HISS run on Al vacancy near the Si3N4/polar-Al0.25Ga0.75N interfaces, 1.4 Å into the Al0.25Ga0.75N from interface 2, the N face, (000-1), of Al0.25Ga0.75N against Si3N4, at a site bonded to 4 N, Fermi level at the VBM of Al0.25Ga0.75N, against fcc Al (remark: one site in one model; includes a wider rearrangement of the stack; a broken-symmetry spin state; a hybrid's energy for a metal is a doubtful reference; not checked against measurements) finished: E^f (q = 0) = 8.71 eV
rev-vdW-DF2 run on CCC on the Al-terminated (110) surface of D0₂₃ ZrAl3 (remark: this method missed its lab check) finished: ΔE_form (ref. CH4(g) and H2(g)) = 4.27 eV
r²SCAN+rVV10//rev-vdW-DF2 run on Ni(CH3C(CH2)CH3)Cl adsorbed on Al-terminated Ni2Al3(10-11) (remark: the same calculation in rev-vdW-DF2 missed its lab check; some starts fell apart, so it may be short-lived) finished: ΔEf [Ni(s), CH4(g), HCl(g), H2(g) reference] = 0.14 eV
rev-vdW-DF2 run on CF3CO adsorbed on Ir(100) (remark: this method missed its lab check) finished: formation energy ΔEf with respect to gaseous H2O, CH4, HF and H2 = 3.15 eV
rev-vdW-DF2 run on CH2CH2OH adsorbed on the (0001) surface of ruthenium precovered with 0.6 p-cymene per nm², 1.59 nm² cell, cymene: p-cymene (remark: this method missed its lab check on clean surfaces) finished: formation energy relative to CH4(g), H2O(g) and H2(g) = 1.37 eV
rev-vdW-DF2 run on SiH3SiH2(ads) on Rh(111) at a preadsorbed hfac coverage of 1.3 nm⁻², 1.57 nm² cell, hfac: hexafluoroacetylacetonate (remark: this method missed its lab check on clean surfaces) finished: ΔE_form (ref. SiH4(g) and H2(g)) = -2.64 eV
HSE run on oxygen vacancy in amorphous In–Sc–O (In:Sc = 5:1), averaged over 5 sites, each O site surrounded by 3 In + 1 Sc, Fermi level at the conduction band minimum, referenced to ½O2 (remark: a learned potential made the glass; not checked against measurements; at some sites another trap is over 1 eV lower) finished: defect formation energy E^f[X^q] for q = 0 = 3.81 eV
HISS run on oxygen interstitial close to the amorphous ZrO2/amorphous Al2O3 interface, a-ZrO2, 2.7 Å from interface 1, neighbours 1 Al + 1 O at q = +2, 3 Al at q = -2, EF = VBM of a-ZrO2, μ from the O2 molecule (remark: one site in one model; includes a wider rearrangement of the stack; the defect moves or rebonds away from this site; its depth differs with its charge; not checked against measurements) finished: E^f (q = +2) = -1.39 eV, E^f (q = +1) = -0.66 eV
HISS run on fluorine interstitial in a-In2O3, site where it relaxes to a fluoride ion in the -1 charge state, d(F–In) = 2.30, 2.33, 2.35 Å, EF = EC, μ_F = ½E(F2) (remark: a learned potential made the glass; not checked against measurements; one site in one model) finished: defect formation energy E^f[X^q] for q = -1 = -3.13 eV
RPBE//rev-vdW-DF2 run on HfCp(NH)Cl2 adsorbed on Hf/N-terminated HfN(100) (remark: the same calculation in rev-vdW-DF2 missed its lab check) finished: formation energy (reference states: Hf(s), CH4(g), HCl(g), NH3(g), H2(g)) = 0.66 eV
optB88-vdW//rev-vdW-DF2 run on Al(C2H5)Cp adsorbed on Al/Cu-terminated θ-CuAl2(101) (remark: the same calculation in rev-vdW-DF2 missed its lab check) finished: formation energy w.r.t. Al(s) + CH4(g) + H2(g) = 5.99 eV
DD-PBE0 run on O_i defect in amorphous In-Zn oxide, cation ratio In:Zn = 2:1, at a site where it rests at charge 0 as a peroxide ion, with O bonded to In at 2.26 Å, In at 2.31 Å, In at 2.34 Å, and O bonded to In at 2.22 Å, In at 2.33 Å, Zn at 2.47 Å, Fermi level at the conduction band minimum, against ½O2 (remark: a learned potential made the glass; not checked against measurements, and a related check on crystals missed; a single hole may be bound too weakly; one site in one model; includes a lasting rearrangement of the glass) finished: defect formation energy E^f[X^q] for q = -1 = -0.06 eV
HSE run on C_Si near the interface of SiO2 with the polar (0001) and (000-1) faces of 4H-SiC, 1.3 Å into the amorphous SiO2 from interface 2, the C face, (000-1), of 4H-SiC against SiO2, at a site bonded to 4 O, Fermi level at the VBM of 4H-SiC, against graphite and Si (remark: one site in one model; includes a wider rearrangement of the stack; involves a charge that breaks a bond of the interface's own; not checked against measurements) finished: E^f (q = -2) = 11.35 eV
r²SCAN run on V_Ga near the HfO2/GaAs(110) interface, 3.3 Å into the GaAs from interface 2, the lower (110) face of GaAs against HfO2, at a site bonded to 4 As, Fermi level at the VBM of GaAs, against α-Ga (remark: one site in one model; includes a wider rearrangement of the stack; not converged with the cell's size; not checked against measurements) finished: E^f (q = +2) = 3.50 eV
RPBE//rev-vdW-DF2 run on adsorbed SiHI2 on the mixed Ru/Si-terminated (110) surface of CsCl-type RuSi with a precoverage of 7.2 Cl atoms per nm², A = 0.97 nm² (remark: the same calculation in rev-vdW-DF2 missed its lab check on clean surfaces; the layer rearranges into a higher form than its reference, and a lower one may exist) finished: formation energy relative to HI(g), SiH4(g) and H2(g) = -0.18 eV, adsorption energy relative to that on the clean surface (positive = destabilized) = 1.98 eV
r²SCAN+rVV10//rev-vdW-DF2 run on SiH2I on Si-terminated NbSi2(10-12) with a preadsorbed N(CH3)2 density of 3.9 × 10¹⁴ cm⁻², A = 1.53 nm² (remark: the same calculation in rev-vdW-DF2 missed its lab check on clean surfaces; the layer rearranges into a higher form than its reference, and a lower one may exist) finished: formation energy relative to SiH4(g), HI(g) and H2(g) = -1.45 eV
RPBE//rev-vdW-DF2 run on SiHI2 adsorbed on Si-terminated CoSi2(111) precovered with 0.7 iPr-dad per nm², 1.49 nm² cell, iPr-dad: 1,4-diisopropyl-1,4-diazabutadiene (remark: the same calculation in rev-vdW-DF2 missed its lab check on clean surfaces) finished: formation energy relative to HI(g), SiH4(g) and H2(g) = -1.70 eV
r²SCAN+rVV10//rev-vdW-DF2 run on NH2 on Mo(321) with preadsorbed ethylbenzene (1.2 molecules/nm²), 1.67 nm² cell, PhEt: ethylbenzene (remark: the same calculation in rev-vdW-DF2 missed its lab check on clean surfaces) finished: ΔE_form (ref. NH3(g) and H2(g)) = -1.81 eV
RPBE//rev-vdW-DF2 run on AlCl2* on Al/Ru-terminated RuAl(110) (remark: the same calculation in rev-vdW-DF2 missed its lab check) finished: formation energy w.r.t. Al(s) + HCl(g) + H2(g) = -3.16 eV
r²SCAN run on oxygen interstitial close to the amorphous ZrO2/amorphous SiO2 interface, 0.8 Å from interface 1 in a-ZrO2, bonded to 2 O for q = +2 and to 3 Zr for q = -2, EF at the VBM of a-ZrO2, relative to O2 molecules (remark: one site in one model; the defect moves or rebonds away from this site; not converged with the cell's size; its depth differs with its charge; not checked against measurements) finished: E^f (q = -2) = 2.73 eV
optB88-vdW//rev-vdW-DF2 run on NiCl adsorbed on Al/Ni-terminated NiAl(110) precovered with 7.5 Cl per nm², 0.94 nm² cell (remark: the same calculation in rev-vdW-DF2 missed its lab check on clean surfaces) finished: formation energy w.r.t. Ni(s) + HCl(g) + H2(g) = -0.29 eV, adsorption energy relative to that on the clean surface (positive = destabilized) = 0.30 eV
rev-vdW-DF2 run on atomic H adsorbed on Si-terminated NiSi2(111) precovered with 6.1 I per nm², 1.15 nm² cell (remark: this method missed its lab check on clean surfaces) finished: ΔE_form, H2(g) reference = -0.23 eV, adsorption energy relative to that on the clean surface (positive = destabilized) = 0.05 eV
HSE run on interstitial O in amorphous In-Ga-Zn-O with an In:Ga:Zn atomic ratio of 1:1:2, at a site where it rests at charge 0 as a peroxide ion, with O bonded to Ga at 1.89 Å, Ga at 1.97 Å, and O bonded to Zn at 2.10 Å, In at 2.14 Å, Fermi level at the conduction band minimum, against ½O2 (remark: a learned potential made the glass; not checked against measurements, and a related check on crystals missed; one site in one model; includes a lasting rearrangement of the glass) finished: defect formation energy E^f[X^q] for q = -2 = -1.45 eV
r²SCAN run on interstitial O near the interface of amorphous HfO2 on amorphous In3GaZn2O8, 1.0 Å into the amorphous HfO2 from interface 1, bonded to 2 Hf + 1 O + 1 Zn at charge +2, bonded to 1 Hf + 1 In + 1 Zn at charge -2, Fermi level at the VBM of amorphous In3GaZn2O8, against O2 molecules (remark: one site in one model; not checked against measurements) finished: E^f (q = +1) = 0.35 eV, E^f (q = 0) = 0.55 eV, E^f (q = -1) = 1.36 eV, E^f (q = -2) = 1.81 eV
RPBE//rev-vdW-DF2 run on SiH2I on EtCp-precovered (1.9 nm⁻²) Co/Si-terminated CoSi(100), A = 1.56 nm² (remark: the same calculation in rev-vdW-DF2 missed its lab check on clean surfaces) finished: formation energy relative to SiH4(g), HI(g) and H2(g) = -1.68 eV
HISS run on interstitial F in amorphous In-Ga-Zn-O with an In:Ga:Zn atomic ratio of 3:2:1, site where it relaxes to a fluoride ion in the -1 charge state, F coordinated to two Zn (2.06, 2.16 Å) and one In (2.58 Å), Fermi level at the CBM, referenced to ½F2 (remark: a learned potential made the glass; not checked against measurements; one site in one model; includes a lasting rearrangement of the glass) finished: defect formation energy E^f[X^q] for q = -1 = -4.06 eV
HSE run on interstitial H near the interface of SiO2 on relaxed Si0.25Ge0.75(001), 1.5 Å into the amorphous SiO2 from interface 2, bonded to 1 O at charge +1, bonded to 1 Si at charge -1, Fermi level at the VBM of Si0.25Ge0.75, against H2 molecules (remark: one site in one model; not checked against measurements) finished: E^f (q = +1) = 0.99 eV
r²SCAN run on substitutional fluorine impurity (F_O) in an amorphous oxide of In and Zn in the atomic ratio 1:3, for EF at the conduction band minimum and ½F2 and ½O2 reservoirs, at the oxygen site formerly bound to zinc at 1.99 and 2.02 Å and indium at 2.13 and 2.30 Å (remark: a learned potential made the glass; not checked against measurements; one site in one model; includes a lasting rearrangement of the glass) finished: defect formation energy E^f[X^q] for q = +1 = -1.51 eV
HISS run on a Ge vacancy near the interface of SiO2 on Si0.5Ge0.5(001) strained to Si, 3.3 Å into the Si0.5Ge0.5 from interface 2, at a site bonded to 2 Ge + 2 Si, Fermi level at the VBM of Si0.5Ge0.5, against Ge (remark: one site in one model; a nearby site is lower; a lower state of another sort isn't counted; includes a wider rearrangement of the stack; its rebonding leaves an atom further out short of a bond; not checked against measurements) finished: E^f (q = -2) = 6.04 eV
HSE run on missing N atom near the interface of an Al2O3 film on Al0.25Ga0.75N(0001), 1.5 Å into the Al0.25Ga0.75N from interface 1, the Ga face, (0001), of Al0.25Ga0.75N against Al2O3, at a site bonded to 1 Al + 3 Ga, Fermi level at the VBM of Al0.25Ga0.75N, against N2 molecules (remark: one site in one model; the defect moves or rebonds away from this site; a lower state of another sort isn't counted; not converged with the cell's size; not checked against measurements) finished: E^f (q = +3) = -2.93 eV
HISS run on O_i near the SiO2/GaN interface, both polar faces of GaN, 0.2 Å into the GaN from interface 1, the Ga face, (0001), of GaN against SiO2, bonded to 4 Ga at charge +2, bonded to 3 Ga at charge -2, Fermi level at the VBM of GaN, against O2 molecules (remark: one site in one model; not checked against measurements) finished: E^f (q = 0) = 0.00 eV
HSE run on one H2O molecule incorporated in a-Ga2O3 (intact or as two OH groups), average over sites adjoining voids, EF set to the CBM, water-vapour reference (remark: a learned potential made the glass; not checked against measurements, and a related check on crystals missed; without dispersion) finished: E_f for the hydroxyl-pair configuration, charge 0 = -0.76 eV, ΔEf, charge 0, non-dissociated molecule = -0.34 eV